r²SCAN+rVV10 run on substitutional Y on the Mo site with an adjacent H adatom in freestanding single-layer 2H-MoS₂ (remark: the same atoms are lower as another defect; a lower bound, as the guest's own compounds aren't counted; not checked against measurements) finished: neutral formation energy E_form (Mo-rich, hcp Y reference for Y, gas-phase H₂ reference for H) = 1.00 eV, neutral formation energy E_form (S-rich, hcp Y reference for Y, gas-phase H₂ reference for H) = -1.78 eV
rev-vdW-DF2 run on W substitutional at the Te site of freestanding single-layer 2H-MoTe₂ (remark: a lower bound, as the guest's own compounds aren't counted; not checked against measurements) finished: formation energy in charge state 0, Mo-rich conditions, with W in equilibrium with bcc W = 4.28 eV, formation energy in charge state 0, Te-rich conditions, with W in equilibrium with bcc W = 4.55 eV
HSE06 run on Mo on N's site in free-standing monolayer h-BN (remark: depends on the cell's size; a lower bound, as the guest's own compounds aren't counted; not checked against measurements) finished: formation energy in charge state 0, B-rich conditions, with Mo in equilibrium with bcc Mo = 7.27 eV, formation energy in charge state 0, N-rich conditions, with Mo in equilibrium with bcc Mo = 9.94 eV
r²SCAN+rVV10 run on GaS (monolayer, freestanding) with CH in place of one sulfur atom (remark: a lower bound, as the guest's own compounds aren't counted; not checked against measurements) finished: zero-charge formation energy under gallium-rich conditions, with carbon from graphite and hydrogen from H₂ gas = 1.69 eV, zero-charge formation energy under sulfur-rich conditions, with carbon from graphite and hydrogen from H₂ gas = 3.15 eV
rev-vdW-DF2 run on As on Se's site in free-standing monolayer PdSe2 (pentagonal) (remark: a lower bound, as the guest's own compounds aren't counted; not checked against measurements) finished: zero-charge defect formation energy, selenium-rich growth conditions, solid As as reference phase = 0.70 eV, zero-charge defect formation energy, palladium-rich growth conditions, solid As as reference phase = 0.51 eV
rev-vdW-DF2 run on S-site Sb in free-standing 1T-ZrS₂ single layer (remark: not checked against measurements) finished: q = 0 formation energy w.r.t. solid Sb and α-S = 3.15 eV
rev-vdW-DF2 run on an adatom of Cl on free-standing monolayer SnO (remark: not checked against measurements) finished: E^f[D^0] with Cl₂(g) as the reservoir = -0.66 eV
r²SCAN+rVV10 run on P substitutional at the W site of freestanding single-layer 2H-WSe₂ (remark: a lower bound, as the guest's own compounds aren't counted; not checked against measurements) finished: formation energy for q = 0, W-rich, with μ_P set by black P = 4.27 eV, formation energy for q = 0, Se-rich, with μ_P set by black P = 2.65 eV
HSE06 run on Ti on S's site in free-standing monolayer 1T-HfS2 (remark: depends on the cell's size; the same atoms are lower as another defect; a lower bound, as the guest's own compounds aren't counted; not checked against measurements) finished: formation energy E_f of the neutral defect in the Hf-rich limit, relative to hcp Ti = 1.95 eV, formation energy E_f of the neutral defect in the S-rich limit, relative to hcp Ti = 4.61 eV
HSE06 run on Se-site As in free-standing 1T-HfSe₂ single layer (remark: depends on the cell's size; not checked against measurements) finished: formation enthalpy of the neutral defect relative to solid As and solid Se = 2.62 eV
HSE06 run on P on W's site in free-standing monolayer 2H-WS2 (remark: a lower bound, as the guest's own compounds aren't counted; not checked against measurements) finished: formation energy for q = 0, W-rich, with μ_P set by black P = 5.68 eV, formation energy for q = 0, S-rich, with μ_P set by black P = 2.94 eV
r²SCAN+rVV10 run on Se-site Sb in free-standing 1T-SnSe₂ single layer (remark: depends on the cell's size; a lower bound, as the guest's own compounds aren't counted; not checked against measurements) finished: zero-charge defect formation energy, tin-rich growth conditions, solid Sb as reference phase = 1.16 eV, zero-charge defect formation energy, selenium-rich growth conditions, solid Sb as reference phase = 1.72 eV
HSE06 run on free-standing 2H-MoSe₂ monolayer with C replacing one Se atom and a neighbouring Se atom missing from the same plane (remark: not checked against measurements) finished: formation energy when neutral (from graphite and solid Se) = 6.35 eV
r²SCAN+rVV10 run on silicon atom replacing selenium in a free-standing GaSe monolayer (remark: a lower bound, as the guest's own compounds aren't counted; not checked against measurements) finished: E_form of the neutral defect, Ga-rich, Si reference: diamond-structure bulk = 1.81 eV, E_form of the neutral defect, Se-rich, Si reference: diamond-structure bulk = 3.07 eV
r²SCAN+rVV10 run on Ti substitutional at the W site of freestanding single-layer 2H-WTe₂ (remark: not checked against measurements) finished: ΔHf(q = 0) vs hcp Ti and bcc W = -1.31 eV
rev-vdW-DF2 run on adatom of N on free-standing monolayer ZrNCl (β) (remark: the same atoms are lower as another defect; not checked against measurements) finished: E^f[D^0] with N₂(g) as the reservoir = 4.83 eV
HSE06 run on Rh_Pt paired with an adjacent V_Se in unsupported monolayer 1T-PtSe₂ (remark: depends on the cell's size; a hybrid suits the metal reservoir poorly; a lower bound, as the guest's own compounds aren't counted; not checked against measurements) finished: defect formation energy in the neutral charge state, Pt-rich limit, bulk fcc Rh as the Rh reservoir = 1.12 eV, defect formation energy in the neutral charge state, Se-rich limit, bulk fcc Rh as the Rh reservoir = 0.35 eV
HSE06 run on Sn adatom on a freestanding InSe monolayer (remark: not checked against measurements) finished: formation energy of the neutral defect relative to α-Sn = 2.21 eV
HSE06 run on C on an outer site of N in free-standing monolayer WSi2N4 (remark: depends on the cell's size; not checked against measurements) finished: formation energy when neutral (from graphite and N2 gas) = 3.45 eV
r²SCAN+rVV10 run on Se at the S site of monolayer GeS in its puckered, phosphorene-type phase (free-standing) (remark: not checked against measurements) finished: q = 0 formation energy w.r.t. solid Se and α-S = 0.18 eV